compound; symmetry; case; method; theoretical VBM–CBM gap [eV]
Mg6CuGa; Amm2; +2.25% shear strain between [100] and [010]; r²SCAN; 0.00